Computed values

[DFT (LDA)] InGa5Al2P8 (Pm, no. 6), V_{Ga}^0 center (site 3 of 5), 32-atom cell, from the pure elements (remark: doubtful: it includes the strain energy of another functional's geometry): defect formation energy = 4.32 eV
[optB88-vdW] ScCu6Si2 (P4/mmm, no. 123), O_{i}^0 center, 36-atom cell, from the pure elements (remark: doubtful: it includes the strain energy of another functional's geometry): defect formation energy = -1.73 eV
[DFT-PBEsol] Y3HfNi8 (R3m, no. 160), V_{Y}^0 center (next to 12 Ni and 4 Y), 36-atom cell, from the pure elements: defect formation energy = 0.19 eV
[DFT-PBEsol] MgScGa (P31m, no. 157), V_{Ga}^0 center (next to 6 Mg and 3 Sc), 27-atom cell, from the pure elements: defect formation energy = 1.77 eV
[r2SCAN+SOC] Ca5TaN4F2 (Amm2, no. 38), V_{Ca}^0 center (5-fold site), 36-atom cell, from the pure elements (remark: doubtful: it includes the strain energy of another functional's geometry): defect formation energy = -0.70 eV
[DFT-r2SCAN] Au6Ag5Cu (Immm, no. 71), Au_{i}^0 center, 36-atom cell, from the pure elements: defect formation energy = 2.25 eV
[DFT-PBEsol] HfIrCoAl (F-43m, no. 216), V_{Al}^0 center, 32-atom cell, from the pure elements: defect formation energy = 3.38 eV
[MS0] Al7P5As2 (R3m), neutral As vacancy (site 1 of 2), 56-atom cell, from the pure elements (remark: doubtful: it includes the strain energy of another functional's geometry): defect formation energy = 4.32 eV
[r2SCAN+D3(BJ)] SnPt3S4Se4 (P3m1, no. 156), V_{Sn}^0 center, 48-atom cell, from the pure elements: defect formation energy = 5.80 eV
[r2SCAN+rVV10] CoAgCu3 (I4mm, no. 107), Ag_{Co}^0 center, 25-atom cell, from the pure elements (remark: doubtful: it includes the strain energy of another functional's geometry): defect formation energy = 0.07 eV
[DFT-r2SCAN] HfRu2In (P4/mmm, no. 123), V_{Hf}^0 center, 32-atom cell, from the pure elements: defect formation energy = 5.40 eV
[PET-OMat-S (machine-learned potential)] YMo6Se8 (R-3), neutral Mo-on-Se antisite (next to 4 Mo), 30-atom cell, from the pure elements: defect formation energy = 4.74 eV
[mBEEF] high-pressure hexagonal Li2CO3, O_{i}^0 center, 36-atom cell, from the pure elements (remark: doubtful: it includes the strain energy of another functional's geometry): defect formation energy = 2.71 eV
[DFT (LDA)] CaNiCuSi2 (I-4m2, no. 119), V_{Ca}^0 center, 25-atom cell, from the pure elements (remark: doubtful: it includes the strain energy of another functional's geometry): defect formation energy = 4.05 eV
[DFT-HSE06] Ca2Pt4Zn3Ga (P-4m2, no. 115), V_{Zn}^0 center (4-fold site), 30-atom cell, from the pure elements (remark: doubtful: it includes the strain energy of another functional's geometry): defect formation energy = 1.27 eV
[DFT-PBEsol] TiPtAu (I4mm), neutral Pt vacancy, 27-atom cell, from the pure elements: defect formation energy = 2.01 eV
[vdW-DF-cx] Au5In3 (Cmcm, no. 63), V_{In}^0 center (9-fold site), 32-atom cell, Au-rich (remark: doubtful: it includes the strain energy of another functional's geometry): defect formation energy = 1.59 eV
[TM] LaGaSe2 (Pmn21, no. 31), H_{i}^0 center, 32-atom cell, from the pure elements (remark: doubtful: it includes the strain energy of another functional's geometry): defect formation energy = 0.82 eV
[DFT (LDA)] GeO2 (Ima2, no. 46), Cu_{i}^0 center, 36-atom cell, Ge-rich (remark: doubtful: it includes the strain energy of another functional's geometry): defect formation energy = 1.89 eV
[DFT-PBEsol] RuRh2 (I4/mmm), neutral Rh vacancy, 27-atom cell, Ru-rich: defect formation energy = 2.74 eV
[SevenNet-l3i5 (machine-learned potential)] Ca2Au3Sn2 (C2/m, no. 12), Ca_{Au}^0 center (3-fold site), 42-atom cell, from the pure elements: defect formation energy = 0.22 eV
[vdW-DF] W3Si5C8 (Cm), neutral W vacancy (site 2 of 3), 32-atom cell, from the pure elements (remark: doubtful: it includes the strain energy of another functional's geometry): defect formation energy = 1.33 eV
[DFT-HSE06] Ti7Al6 (R-3m, no. 166), Ti_{Al}^0 center, 52-atom cell, Al-rich (remark: doubtful: it includes the strain energy of another functional's geometry): defect formation energy = 2.23 eV
[DFT-HSE06] TaW2SnS8, V_{S}^0 center (next to 1 Ta and 2 W) in a sheet, 36-atom cell, from the pure elements (remark: doubtful: it includes the strain energy of another functional's geometry): defect formation energy = 3.16 eV